DFT (r2SCAN) run on amorphous oxide of Ga and Zn in the atomic ratio 1:1, O atom (neighbours Ga at 1.87 Å (which has 3 O), Ga at 1.88 Å (4 O), Zn at 1.90 Å (3 O); 2.89 Å from the defect) at an O vacancy holding one H (charge 0; as H on metal; the missing O was bonded to 2 Ga and 2 Zn; nearest metals Zn at 1.8 Å, Ga at 2.1 Å, Zn at 2.6 Å, Ga at 2.8 Å and Zn at 3.1 Å) (remark: not checked against measurements; a learned potential made the glass; it may ionize in a larger cell; this form is never the stable one in HSE06) finished: Fermi contact coupling A_iso of ¹⁷O = -148 MHz, smallest-magnitude ¹⁷O A-tensor principal component = -142 MHz, intermediate-magnitude ¹⁷O A-tensor principal component = -142 MHz, ¹⁷O hyperfine principal value (largest in magnitude) = -159 MHz
DFT (r2SCAN) run on amorphous InGaZnO4, O atom (neighbours Zn at 1.95 Å (which has 5 O), Ga at 2.06 Å (5 O), In at 2.10 Å (5 O), In at 2.21 Å (6 O); 2.57 Å from the defect) at an O vacancy with one H 2.9 Å away (charge 0; as H on metal; the missing O was bonded to 3 In and 1 Ga; the metals nearest to the vacant site are In at 1.8 Å, In at 2.2 Å, Ga at 2.2 Å, In at 3.4 Å and In at 3.6 Å) (remark: not checked against measurements; a learned potential made the glass; it may ionize in a larger cell; this form is never the stable one in HSE06) finished: Fermi contact coupling A_iso of ¹⁷O = -30.3 MHz, smallest-magnitude ¹⁷O A-tensor principal component = -20.6 MHz, intermediate-magnitude ¹⁷O A-tensor principal component = -21.1 MHz, ¹⁷O hyperfine principal value (largest in magnitude) = -49.2 MHz
DFT (r2SCAN) run on amorphous oxide of In and Ga in the atomic ratio 2:1, O atom (neighbours In at 2.14 Å (which has 3 O), In at 2.18 Å (5 O), In at 2.19 Å (6 O), In at 2.39 Å (6 O); 2.81 Å from the defect) at an O vacancy holding one H (charge 0; as H on metal; the missing O was bonded to 2 In and 2 Ga; nearest metals Ga at 1.9 Å, Ga at 2.1 Å, In at 2.2 Å, In at 2.6 Å and Ga at 3.4 Å) (remark: not checked against measurements; a learned potential made the glass; the structure isn't a minimum in HSE06; it may ionize in a larger cell; this form is never the stable one in HSE06) finished: Fermi contact coupling A_iso of ¹⁷O = -91.0 MHz, smallest-magnitude ¹⁷O A-tensor principal component = -77.0 MHz, intermediate-magnitude ¹⁷O A-tensor principal component = -77.0 MHz, ¹⁷O hyperfine principal value (largest in magnitude) = -120 MHz
LAK on r²SCAN geometries run on amorphous oxide with a metal composition of In:Ga:Zn = 1:1:4, O atom (neighbours Zn at 1.93 Å (which has 3 O), Zn at 2.04 Å (4 O), Zn at 2.06 Å (5 O), In at 2.09 Å (5 O); 2.81 Å from the defect) at an O vacancy with one H 2.3 Å away (charge 0; as H on metal; the missing O was bonded to 1 In and 3 Zn; the metals nearest to the vacant site are Zn at 1.7 Å, Zn at 1.8 Å, Zn at 1.8 Å, In at 2.3 Å and Ga at 3.6 Å) (remark: not checked against measurements; a learned potential made the glass; it may ionize in a larger cell; this form is never the stable one in HSE06) finished: Fermi contact coupling A_iso of ¹⁷O = -41.3 MHz, smallest-magnitude ¹⁷O A-tensor principal component = -31.0 MHz, intermediate-magnitude ¹⁷O A-tensor principal component = -31.4 MHz, ¹⁷O hyperfine principal value (largest in magnitude) = -61.6 MHz
HSE06 on r²SCAN geometries run on amorphous oxide of Ga and Zn in the atomic ratio 1:5, O atom (neighbours Ga at 1.79 Å (which has 4 O), Zn at 1.89 Å (3 O), Zn at 1.97 Å (4 O); 3.08 Å from the defect) at an O vacancy holding one H (charge 0; as H on metal; the missing O was bonded to 4 Zn; nearest metals Zn at 1.9 Å, Zn at 2.0 Å, Zn at 2.1 Å, Zn at 2.4 Å and Zn at 3.6 Å) (remark: not checked against measurements; a learned potential made the glass; this form is never the stable one in HSE06) finished: Fermi contact coupling A_iso of ¹⁷O = -40.4 MHz, smallest-magnitude ¹⁷O A-tensor principal component = -30.2 MHz, intermediate-magnitude ¹⁷O A-tensor principal component = -30.5 MHz, ¹⁷O hyperfine principal value (largest in magnitude) = -60.5 MHz
LAK on r²SCAN geometries run on amorphous oxide with a metal composition of In:Ga:Zn = 1:3:2, O atom (neighbours Ga at 2.01 Å (which has 5 O), Zn at 2.04 Å (4 O), In at 2.20 Å (4 O), In at 2.20 Å (5 O); 3.93 Å from the defect) at an O vacancy holding one H (charge 0; as H on metal; the missing O was bonded to 1 In and 2 Ga; nearest metals Ga at 1.8 Å, Ga at 2.0 Å, In at 2.4 Å, Zn at 3.3 Å and In at 3.6 Å) (remark: not checked against measurements; a learned potential made the glass; this form is never the stable one in HSE06) finished: Fermi contact coupling A_iso of ¹⁷O = -125 MHz, smallest-magnitude ¹⁷O A-tensor principal component = -106 MHz, intermediate-magnitude ¹⁷O A-tensor principal component = -106 MHz, ¹⁷O hyperfine principal value (largest in magnitude) = -161 MHz
HSE06 on r²SCAN geometries run on amorphous oxide of In and Zn in the atomic ratio 2:1, O atom (neighbours In at 2.13 Å (which has 4 O), In at 2.14 Å (5 O), In at 2.19 Å (6 O), In at 2.23 Å (6 O); 3.53 Å from the defect) at an O vacancy holding one H (charge 0; as H on metal; the missing O was bonded to 2 In and 1 Zn; nearest metals In at 2.1 Å, In at 2.2 Å, Zn at 2.8 Å, In at 3.5 Å and Zn at 3.7 Å) (remark: not checked against measurements; a learned potential made the glass; it may ionize in a larger cell; this form is never the stable one in HSE06) finished: Fermi contact coupling A_iso of ¹⁷O = -55.9 MHz, smallest-magnitude ¹⁷O A-tensor principal component = -45.0 MHz, intermediate-magnitude ¹⁷O A-tensor principal component = -45.3 MHz, ¹⁷O hyperfine principal value (largest in magnitude) = -77.4 MHz
HSE06 on r²SCAN geometries run on amorphous oxide of In and Zn in the atomic ratio 5:1, O atom (neighbours In at 2.14 Å (which has 5 O), In at 2.15 Å (3 O), Zn at 2.19 Å (5 O), In at 2.34 Å (6 O); 3.02 Å from the defect) at an O vacancy holding one H (charge 0; as H on metal; the missing O was bonded to 4 In; nearest metals In at 1.8 Å, In at 2.4 Å, In at 2.7 Å, In at 2.7 Å and Zn at 3.4 Å) (remark: not checked against measurements; a learned potential made the glass; it may ionize in a larger cell; this form is never the stable one in HSE06) finished: Fermi contact coupling A_iso of ¹⁷O = -35.3 MHz, smallest-magnitude ¹⁷O A-tensor principal component = -26.7 MHz, intermediate-magnitude ¹⁷O A-tensor principal component = -27.0 MHz, ¹⁷O hyperfine principal value (largest in magnitude) = -52.3 MHz
HSE06 on r²SCAN geometries run on amorphous Ga2O3, O atom (neighbours Ga at 1.86 Å (which has 4 O), Ga at 1.95 Å (5 O), Ga at 2.15 Å (5 O); 2.62 Å from the defect) at an O vacancy with one H 3.0 Å away (charge 0; as H on metal; the missing O was bonded to 3 Ga; the metals nearest to the vacant site are Ga at 1.2 Å, Ga at 1.8 Å, Ga at 2.5 Å, Ga at 3.1 Å and Ga at 3.2 Å) (remark: not checked against measurements; a learned potential made the glass; this form is never the stable one in HSE06) finished: Fermi contact coupling A_iso of ¹⁷O = -46.7 MHz, smallest-magnitude ¹⁷O A-tensor principal component = -31.9 MHz, intermediate-magnitude ¹⁷O A-tensor principal component = -32.3 MHz, ¹⁷O hyperfine principal value (largest in magnitude) = -75.8 MHz
HSE06 on r²SCAN geometries run on amorphous Ga-Zn oxide (Ga:Zn = 1:2), O atom (neighbours Ga at 1.93 Å (which has 4 O), Ga at 1.93 Å (4 O), Zn at 2.08 Å (3 O), Zn at 2.23 Å (4 O); 4.88 Å from the defect) at an O vacancy holding one H (charge 0; as H on metal; the missing O was bonded to 1 Ga and 3 Zn; nearest metals Ga at 1.7 Å, Zn at 2.0 Å, Zn at 2.8 Å, Zn at 3.1 Å and Ga at 3.5 Å) (remark: not checked against measurements; a learned potential made the glass; the structure isn't a minimum in HSE06; it may ionize in a larger cell; this form is never the stable one in HSE06) finished: Fermi contact coupling A_iso of ¹⁷O = -110 MHz, smallest-magnitude ¹⁷O A-tensor principal component = -103 MHz, intermediate-magnitude ¹⁷O A-tensor principal component = -103 MHz, ¹⁷O hyperfine principal value (largest in magnitude) = -125 MHz
DFT (r2SCAN) run on amorphous oxide with a metal composition of In:Ga:Zn = 3:1:2, O atom (neighbours Ga at 1.83 Å (which has 4 O), In at 2.06 Å (6 O), In at 2.13 Å (4 O); 3.26 Å from the defect) at an O vacancy with one H 2.7 Å away (charge 0; as H on metal; the missing O was bonded to 1 In, 1 Ga and 2 Zn; the metals nearest to the vacant site are Ga at 1.7 Å, In at 2.0 Å, Zn at 2.8 Å, Zn at 3.0 Å and Zn at 3.0 Å) (remark: not checked against measurements; a learned potential made the glass; it may ionize in a larger cell; this form is never the stable one in HSE06) finished: Fermi contact coupling A_iso of ¹⁷O = -40.3 MHz, smallest-magnitude ¹⁷O A-tensor principal component = -32.1 MHz, intermediate-magnitude ¹⁷O A-tensor principal component = -32.3 MHz, ¹⁷O hyperfine principal value (largest in magnitude) = -56.4 MHz
HSE06 on r²SCAN geometries run on amorphous oxide with a metal composition of In:Ga:Zn = 4:1:1, O atom (neighbours In at 2.15 Å (which has 4 O), In at 2.22 Å (5 O), In at 2.27 Å (6 O), In at 2.31 Å (6 O); 2.85 Å from the defect) at an O vacancy with one H 2.9 Å away (charge 0; as H on metal; the missing O was bonded to 3 In and 1 Zn; the metals nearest to the vacant site are In at 2.1 Å, In at 2.2 Å, Zn at 2.3 Å, In at 2.3 Å and In at 3.6 Å) (remark: not checked against measurements; a learned potential made the glass; it may ionize in a larger cell; this form is never the stable one in HSE06) finished: Fermi contact coupling A_iso of ¹⁷O = -50.8 MHz, smallest-magnitude ¹⁷O A-tensor principal component = -40.8 MHz, intermediate-magnitude ¹⁷O A-tensor principal component = -41.1 MHz, ¹⁷O hyperfine principal value (largest in magnitude) = -70.5 MHz
LAK on r²SCAN geometries run on amorphous In-Ga-Zn oxide (In:Ga:Zn = 1:4:1), O atom (neighbours Ga at 1.84 Å (which has 4 O), Ga at 1.89 Å (4 O), Ga at 1.94 Å (4 O); 2.73 Å from the defect) at an O vacancy (charge +1; the missing O was bonded to 2 Ga and 1 Zn; nearest metals Ga at 1.7 Å, Zn at 1.7 Å, Ga at 2.9 Å, Ga at 3.1 Å and Ga at 3.3 Å) (remark: not checked against measurements; a learned potential made the glass; this form is never the stable one in HSE06) finished: Fermi contact coupling A_iso of ¹⁷O = -66.6 MHz, smallest-magnitude ¹⁷O A-tensor principal component = -58.4 MHz, intermediate-magnitude ¹⁷O A-tensor principal component = -58.5 MHz, ¹⁷O hyperfine principal value (largest in magnitude) = -82.9 MHz
LAK on r²SCAN geometries run on amorphous oxide with a metal composition of In:Ga:Zn = 5:1:3, O atom (neighbours Ga at 1.86 Å (which has 4 O), Zn at 1.99 Å (3 O), Zn at 2.13 Å (4 O), In at 2.20 Å (5 O); 2.46 Å from the defect) at an O vacancy holding one H (charge 0; as H on metal; the missing O was bonded to 2 In and 2 Zn; nearest metals Zn at 2.0 Å, In at 2.1 Å, In at 2.1 Å, Zn at 3.2 Å and Zn at 3.5 Å) (remark: not checked against measurements; a learned potential made the glass; it may ionize in a larger cell; this form is never the stable one in HSE06) finished: Fermi contact coupling A_iso of ¹⁷O = -45.4 MHz, smallest-magnitude ¹⁷O A-tensor principal component = -37.1 MHz, intermediate-magnitude ¹⁷O A-tensor principal component = -37.4 MHz, ¹⁷O hyperfine principal value (largest in magnitude) = -61.6 MHz
LAK on r²SCAN geometries run on amorphous oxide of In and Zn in the atomic ratio 1:3, O atom (neighbours Zn at 1.87 Å (which has 3 O), Zn at 1.94 Å (4 O), Zn at 2.03 Å (4 O), Zn at 2.04 Å (4 O); 2.04 Å from the defect) at an O vacancy holding one H (charge 0; as H on metal; the missing O was bonded to 4 Zn; nearest metals Zn at 1.9 Å, Zn at 2.1 Å, Zn at 2.1 Å, Zn at 2.7 Å and Zn at 3.3 Å) (remark: not checked against measurements; a learned potential made the glass; the structure isn't a minimum in HSE06; it may ionize in a larger cell; this form is never the stable one in HSE06) finished: Fermi contact coupling A_iso of ¹⁷O = -34.9 MHz, smallest-magnitude ¹⁷O A-tensor principal component = -27.5 MHz, intermediate-magnitude ¹⁷O A-tensor principal component = -27.7 MHz, ¹⁷O hyperfine principal value (largest in magnitude) = -49.4 MHz
DFT (r2SCAN) run on amorphous oxide with a metal composition of In:Ga:Zn = 4:2:3, O atom (neighbours Ga at 1.90 Å (which has 4 O), Zn at 1.95 Å (4 O), In at 2.13 Å (4 O); 2.39 Å from the defect) at an O vacancy with one H 3.1 Å away (charge 0; as H on metal; the missing O was bonded to 1 In, 1 Ga and 2 Zn; the metals nearest to the vacant site are Zn at 1.9 Å, In at 2.2 Å, In at 2.4 Å, Ga at 2.7 Å and Ga at 3.4 Å) (remark: not checked against measurements; a learned potential made the glass; it may ionize in a larger cell; this form is never the stable one in HSE06) finished: Fermi contact coupling A_iso of ¹⁷O = -39.9 MHz, smallest-magnitude ¹⁷O A-tensor principal component = -31.9 MHz, intermediate-magnitude ¹⁷O A-tensor principal component = -32.0 MHz, ¹⁷O hyperfine principal value (largest in magnitude) = -55.9 MHz